First-principles data

With r²SCAN+rVV10, we obtain for a shorted capacitor of tetragonal (P4mm) KNbO3 (001) between V(001) electrodes (17 cation planes thick, ending in KO, bcc V strained to fit the film, started as one domain, polarity named as it started) (remark: not checked against measurements; the electrode is strained by up to 5.8%; the film split into two opposed domains, so its polarization and field are only means; sensitive to the k-mesh; carriers spilled into the film in r2SCAN+rVV10, so barriers and fields reflect a pinned band edge, not the interface; rough, as the potential in the film isn't linear) an E$_z$ in the film (+z along the out-of-plane polarization) of 0.0 MV/cm.
With HSE06-D3(BJ)//r²SCAN+rVV10, we obtain for the reaction N-H* + Zr(MeCp)2Me(OMe) → N-Zr(MeCp)2(OMe)* + CH4 (first ligand exchange) on β-Si$_3$N$_4$(0001) surface with 6.0 NH$_2$/nm² and 6.0 NH/nm² (lateral cell size 1.50 nm²) an energy of the slab's lowest unoccupied state relative to the vacuum level after reaction and removal of any gas-phase product of -0.77 eV.
Calculations on P at the O position in zinc indium gallium oxide (ZnInGaO$_4$) in R3m (Wyckoff 3a site, 3-fold coordinated by Ga, mean neighbour distance 1.91 Å) with DFT-r2SCAN yield a phosphorus Bader net charge at a total defect charge of +7 of 3.88 e and a phosphorus Bader net charge at a total defect charge of +5 of 3.87 e.
With DFT-PBEsol, we obtain for a Pt interstitial in C-type Y$_2$O$_3$ (minimum-energy geometry along the jump path) (remark: a rival form or path lies close; not checked against measurements) a minimum eigenvalue of the elastic dipole tensor P(q = +2), electron chemical potential at the VBM (positive for a defect that expands the host) of 3.8 eV, an intermediate principal component of the defect elastic dipole in charge state +2, Fermi energy at the valence-band maximum, positive for a defect that expands the host of 9.3 eV and a most positive principal value of the elastic dipole tensor for charge state +2, Fermi level pinned at the VBM (positive for an expansive defect) of 24.8 eV.
With r²SCAN on r²SCAN+rVV10 geometries, we obtain for a surface O atom (bonded to H and Zr, and to Zr of the adsorbate; 0.4 Å above the adsorbate-free surface's top heavy atom) beside the adsorbed product of the step O-H* + ZrBr4 → O-ZrBr3* + HBr on hydroxylated ($\bar{1}$11) surface of monoclinic ZrO$_2$ with 4.5 bridging OH groups per nm² (adsorbate coverage of 0.75 per nm²) (remark: the product may have lower forms) a Q$_{Bader}$ of O (ground state) of -1.33 e and an atoms-in-molecules (AIM) charge on O with the core vacancy present and its charge counted of -0.85 e.
Calculations on rock salt Al0.67Sc0.33N with As on 8.33% of the anion sites (σ = 0, single SQS configuration, Al$_{32}$Sc$_{16}$N$_{44}$As$_4$) with HSE06 on r²SCAN+rVV10 geometries (remark: this method missed its lab check) yield a theoretical band-gap energy (counting any defect levels) of 1.12 eV.
With rev-vdW-DF2//r²SCAN+rVV10, we obtain for acetylacetone (enol) adsorbed on bare tetragonal SrTiO3(001), TiO2-ended (coverage 0.83 per nm², reacted: split into C5H7O2 (on Ti) and H (on O), 1 O-H bond opened) (remark: the real surface's reconstruction is left out; other products may be lower) an energy change on reactive adsorption of the gas-phase molecule (negative if exothermic) of -2.09 eV.
With r²SCAN+rVV10//rev-vdW-DF2, we obtain for the reaction Si2Cl6* → SiCl2SiCl3* + Cl* on Si-terminated C54-TiSi2(111) precovered with 3.7 N(CH3)2 per nm² (1.36 nm² cell) (remark: the same calculation in rev-vdW-DF2 missed its lab check on clean surfaces' barriers; the barrier may be too low, as DFT didn't follow the whole path) an E$_a$ from the adsorbed reactant of 1.10 eV and an energy of the activated complex relative to the reactant in the gas phase of 0.59 eV.
Calculations on an In atom (bonded to 6 O; 2.66 Å from the defect) at interstitial H (charge +1; as a hydroxyl; nearest metals In at 2.5 Å, In at 2.6 Å, In at 2.7 Å, Ga at 2.8 Å and Ga at 2.8 Å) in a-In-Ga-O (cation ratio In:Ga = 1:1) with DFT-r2SCAN (remark: such values missed their lab check, which had only other elements; a learned potential made the glass; includes a lasting rearrangement of the glass) yield a C_Q(¹¹⁵In) of -149 MHz and an asymmetry η$_Q$ of the quadrupole coupling tensor of 0.87.
Calculations on the band of the C-H stretch of CH bonded to two C and Mo (2 modes per cell) at the reacting site after the step C5H5* → C5H4* + H* (earlier: Cp is adsorbed alone) on bare molybdenum (110) substrate (A$_{cell}$ = 1.1 nm²) with r²SCAN+rVV10 (remark: such values missed their lab check in r2SCAN+rVV10; the product may have lower forms) yield an ω$_{harm}$ (lowest mode of the band) of 3182 cm^-1 and a harmonic frequency ω of the band's highest-frequency mode of 3198 cm^-1.
Calculations on the reaction H2* + Cl* → HCl* + H* on Ru/Si-terminated CsCl-type RuSi(110) precovered with 8.2 Cl per nm² (0.97 nm² cell) with optB88-vdW//rev-vdW-DF2 (remark: the same calculation in rev-vdW-DF2 missed its lab check on clean surfaces' barriers; the layer rearranges into a higher form than its reference, and a lower one may exist; the surface itself rearranges; the layer has a lower arrangement that the search missed; the search may have missed a lower arrangement of the layer) yield an activation barrier from reactants adsorbed at infinite separation of 1.05 eV.
Calculations on the reaction SiH4* → SiH3* + H* on Si-terminated NiSi2(111) precovered with 15.6 Si per nm² (1.15 nm² cell) with harmonic transition-state theory on RPBE//rev-vdW-DF2 (remark: the reactant is unbound in this method, so this means little) yield a log10 k$_{fwd}$ (s⁻¹) at 200 °C of 1.6, a log10 k$_{fwd}$ (s⁻¹) at 300 °C of 3.3 and a log10 k$_{fwd}$ (s⁻¹) at 400 °C of 4.5.
Calculations on an O atom (neighbours Zn at 1.98 Å (which has 4 O), In at 2.07 Å (6 O), In at 2.25 Å (6 O)) in amorphous In-Zn oxide (In:Zn = 2:1) (defect-free, quenched sample 7, 1 eV broadening, energy scale calibrated to ZnO's measured peak) with LAK with a full core hole on r²SCAN geometries (remark: not checked against measurements; a learned potential made the glass) yield an oxygen K-edge photoabsorption cross section at peak 1 of 3 of 0.92 Mb, an absolute height of the 2nd of 3 peaks in the oxygen K-edge absorption spectrum of 0.78 Mb and a σ$_{abs}$ at the 3rd of 3 O K-edge peaks of 0.78 Mb.
With harmonic transition-state theory on rev-vdW-DF2, we obtain for the reaction SiH$_2$I$_2$* → SiH$_2$I* + I* on Si-terminated IrSi(011) (axes b < a < c) precovered with 7.6 Si per nm² (lateral cell area: 1.57 nm²) (remark: this method missed its lab check on clean surfaces' barriers; the surface itself rearranges; DFT didn't follow the whole path) a log10 of the reverse rate constant in s⁻¹ at 300 °C, per site at unit coverages of 2.2.
With RPBE on rescaled rev-vdW-DF2 geometries, we obtain for subsurface boron occupying an interstitial position in Nb(110) (1.6 × 10¹⁴ B atoms/cm², most stable position in the 2.15–4.3 Å depth range) (remark: the same calculation in rev-vdW-DF2 missed its lab check on pure metals) an energy of absorption per B atom from BH$_3$ gas with release of 3/2 H$_2$ gas (negative if exothermic) of -0.76 eV and a ΔE vs. B(ads) of -0.03 eV.
Calculations on the decomposition of chemisorbed or physisorbed SiClI$_2$ to surface-bound SiI$_2$ and Cl on Si/Ti-terminated Ti$_5$Si$_3$(0001) with rev-vdW-DF2 (remark: not checked against measurements; the program warned about an electronic state) yield a reaction energy for separately adsorbed reactants and products of -1.47 eV.
With r²SCAN on r²SCAN+rVV10 geometries, we obtain for a Hf atom (bonded to 4 Cl, and to 2 Ge of the surface) of intact adsorbed HfCl4 on bare Si$_{0.5}$Ge$_{0.5}$(100) in the p(2×2) buckled-dimer reconstruction (adsorbate coverage of 0.82 per nm²) (remark: one random arrangement of the alloy) a Q$_{Bader}$ of Hf (ground state) of 2.23 e.
Calculations on gaseous IrCp(CO)(NCMe) (name: (acetonitrile)(carbonyl)(cyclopentadienyl)iridium) with ωB97X-D3(BJ) yield an Ir Hirshfeld charge of 0.13 e, a Hirshfeld charge on the Cp ligand of 0.05 e, a net Hirshfeld charge on coordinated CO of -0.06 e and a Hirshfeld charge on the acetonitrile ligand of -0.12 e.
With r²SCAN on HSE06 geometries, we obtain for Ti on Mg's site in MgO in Fm-3m (charge +1, spin 1/2, about D4h symmetry, nucleus: O with 6 Mg at 2.08 to 2.11 Å, 4.7 Å from the atom with the most spin, mean of 8 alike) a ¹⁷O quadrupolar coupling constant C$_Q$ of -0.04 MHz and a N↑ − N↓ in the atom's Voronoi cell of 0.001 electrons.
With DFT-PBEsol, we obtain for the band of the O-H stretch of hydrogen-bonded OH bonded to three Al (the highest in wavenumber of 3 such; one mode per cell) at the reacting site after the step O-H* + SiMe3(NMe2) → O-SiMe3* + HNMe2 on hydroxylated α-Al2O3(1-102), with 4.1 terminal OH and 4.1 bridging OH per nm² (1.2 nm² cell) (remark: not checked against measurements; the product may have lower forms) an out-of-plane IR intensity per cell of 300 km/mol.
With DFT-HSE06, we obtain for Al on Hf's site next to Y on Hf's site in monoclinic HfO2 in P21/c (charge -1, spin 1/2, about C1 symmetry, nucleus: Hf with 7 O at 2.02 to 2.31 Å, 2.14 Å from the atom with the most spin) (remark: this charge is never the stable one) a N↑ − N↓ in the atom's Voronoi cell of -0.017 electrons, a spin-up minus spin-down s occupation in the atom's PAW sphere of -0.001 electrons, a p-projected spin magnetization within the atom's PAW sphere of -0.001 electrons and a d-orbital spin population in the atom's PAW sphere of -0.017 electrons.
With LAK on r²SCAN geometries, we obtain for MgZnO2 (Pmc21) with Cl on 3.12% of the O sites (1.3×10²¹ cm⁻³) (ordered alloy, periodic array of neutral dopants, site beside 2 Mg and 2 Zn, at the undoped r2SCAN lattice, site symmetry m, no spin-orbit coupling) (remark: not checked against measurements; another form is close in energy, and other methods may prefer it) a folding-corrected band slope dE/dk at the Fermi surface relative to the undoped band's of 0.99, a retained spectral weight (unfolded band, Fermi surface) of 98 %, a Cl-projected weight of the band at E$_F$ of 1.6 % and a site-projected band weight at the Fermi surface (replaced atom, before doping) of 2.0 %.
With DFT-HSE06, we obtain for the S–S complex ($\mathrm{S_{O}}$–$\mathrm{S_{O}}$) in quartz (SiO$_2$) in P3$_2$21 (q = +1, S = 1/2, approximately C2 symmetry) a sum of O atomic spin populations of 0.09 electrons, a sum of S atomic spin populations of 0.88 electrons and a sum of Si atomic spin populations of 0.03 electrons.
With DFT-r2SCAN, we obtain for a Ni interstitial in luzonite Ga$_{0.75}$Al$_{0.25}$As (alloy with ordered site occupancies) a nickel Bader net charge at a total defect charge of +1 of 0.04 e and a nickel Bader net charge at a total defect charge of 0 of -0.17 e.
With r²SCAN+rVV10//rev-vdW-DF2, we obtain for the H-transfer step from adsorbed CHCHCCHCHCHO to the Rh(100) surface, CHCHCCHCHCHO* → CHCHCCHCHCO* + H* (remark: not checked against measurements) a reaction energy for separately adsorbed reactants and products of -0.46 eV.
With DFT-HSE06, we obtain for N on Si's site near the interface of pseudomorphic Si0.75Ge0.25 on Si(001) (depth 7.2 Å in Si (interface 1), site coordinated by 4 Si) (remark: one site in one model; this method missed its lab check) a Franck–Condon (vertical) charge transition level, 0 → -1, above the Si$_{0.75}$Ge$_{0.25}$ valence band edge of 0.81 eV, an ionic relaxation energy in charge state -1 after a vertical transition from charge state 0 of 0.18 eV, a Franck–Condon (vertical) charge transition level, -1 → 0, above the Si$_{0.75}$Ge$_{0.25}$ valence band edge of 0.35 eV, an ionic relaxation energy in charge state 0 after a vertical transition from charge state -1 of 0.28 eV and a ΔQ = (Σ m$_i$ ΔR_i²)^½ between charge states 0 and -1 of 2.1 amu^½ Å.
With DD-PBE0 on HSE06 geometries, we obtain for Nb on Sn's site next to Zn on Sn's site in rutile SnO2 in P42/mnm (charge 0, spin 1/2, about Cs symmetry, nucleus: O with 2 Sn at 2.14 to 2.17 Å and 1 Zn at 2.27 Å, with the most spin) a ¹⁷O A$_{iso}$ of -50.8 MHz, a ¹⁷O dipolar hyperfine coupling T (A∥ = a$_{iso}$ + 2T) of -133 MHz, a ¹⁷O quadrupolar coupling constant C$_Q$ of -14.0 MHz and a N↑ − N↓ in the atom's Voronoi cell of 0.919 electrons.
With DFT-r2SCAN, we obtain for a He interstitial in zinc blende GaAs in F$\bar{4}$3m (minimum-energy geometry along the jump path) (remark: this method missed its lab check) an Ω$_{rel}$ at q = 0 of 4.4 Å^3.
With harmonic transition-state theory on RPBE//rev-vdW-DF2, we obtain for the reaction AlClI3* → AlClI2* + I* on Al-terminated D023-ZrAl3(110) (remark: an earlier saddle may be higher) a log10 k$_{fwd}$ (s⁻¹) at 200 °C of 10.1, a log10 k$_{fwd}$ (s⁻¹) at 300 °C of 10.6, a log10 k$_{fwd}$ (s⁻¹) at 400 °C of 10.9 and a log10 of the reverse rate constant in s⁻¹ at 300 °C, per site at unit coverages of 0.6.
Calculations on the elementary step Co(CH$_3$N(CH$_3$)CH$_2$CHN(CH$_3$)CH$_3$)Cl$_2$* ⟶ CoCl$_2$* + CH$_3$N(CH$_3$)CH$_2$CHN(CH$_3$)CH$_3$* on Co/Si-terminated CoSi$_2$(110) with harmonic transition-state theory on rev-vdW-DF2 (remark: this method missed its lab check on barriers; the barrier may be too low, as DFT didn't follow the whole path) yield a log10 k$_{fwd}$ (s⁻¹) at 200 °C of 8.9, a log10 k$_{fwd}$ (s⁻¹) at 300 °C of 9.7, a log10 k$_{fwd}$ (s⁻¹) at 400 °C of 10.3 and a log10 of the reverse rate constant in s⁻¹ at 300 °C, per site at unit coverages of 2.5.
Calculations on a W atom (in F5W; bonded to 5 F, and to 2 O of the surface) of the adsorbed product of the step O-H* + WF6 → O-WF5* + HF on hydroxylated hexagonal La$_2$O$_3$(0001) surface at a coverage of 10.0 OH nm⁻² (adsorbate coverage of 0.83 per nm²) with PBEsol ΔSCF on r²SCAN+rVV10 geometries (remark: not checked against measurements; one of several forms of this termination; the surface is metastable, as it has a lower form; the product may have lower forms; a little less sure, as it converged slowly; less sure for a transition metal in a compound) yield a W 4f7/2 binding energy shift relative to W bonded to 6 F in gas-phase WF$_6$ of -5.99 eV.
With PBE0-D3(BJ)/SMD//B3LYP-D4 with no outer waters and a literature proton hydration energy, we obtain for the aqueous half-reaction [VOF3(OH)(H2O)]⁻ + e⁻ ⇌ [VOF3(OH)]²⁻ + H2O (remark: the same calculation in ωB97M-V/SMD missed its lab check; the method's mean absolute error on like measurements is 0.38 V) a standard redox potential (vs. SHE) of 0.40 V.